DFT results

crystal; symmetry; case; theory; remark; work function [eV]
TaIr5 (010); Cmmm, no. 65; 17.4 Å film; DFT-HSE06; -; 4.96
orthorhombic PdSn (110); -; 6.6 Å film; r2SCAN+SOC; -; 4.43
Ta7Cr6; R-3m; (10-11) surface, 8.4 Å film; DFT-r2SCAN; -; 4.12
MAX-phase V2CGe (11-20); -; 7.4 Å film; HSEsol; -; 4.13
Hg2NbF6 (10-10); P-31m, no. 162; 17.3 Å film; DFT-PBEsol; doubtful; 6.53
MgZrCo (110); Cmcm, no. 63; 12.4 Å film; DFT-HSE06; -; 2.78
FePt2 (10-10); P-62m, no. 189; 19.1 Å film; r2SCAN+rVV10; -; 5.13
ScPd4Au (100); Cmmm, no. 65; 6.0 Å film; DFT-PBEsol; -; 4.61
Sc5IrNi4 (110); P4/mmm, no. 123; 8.8 Å film; vdW-DF2; -; 3.92
ZrIr2Si; -; (001) surface slab, about 10 Å thick (on the ordered crystal's own axes), with Ni for the outermost Ir; DFT-HSE06; -; 4.29
Au5CuSn6 (11-20); P-31m, no. 162; 7.4 Å film; DFT-PBEsol; -; 4.28
MgZr2Au3; -; (101) surface slab, about 12 Å thick ({301} on the underlying tetragonal axes), with Cu for the outermost Au; optPBE-vdW; -; 4.09
MgIr4 (110); I4/m, no. 87; 12.9 Å film; DFT-r2SCAN; -; 5.11
TaMo2 (110); P4/mmm, no. 123; 4.5 Å film; DFT-HSE06; -; 4.53
HfCoNiGa (110); F-43m, no. 216; 8.5 Å film; DFT-r2SCAN; -; 4.23
GaSn2Sb (110); I-42d, no. 122; 4.5 Å film; HSEsol; -; 4.38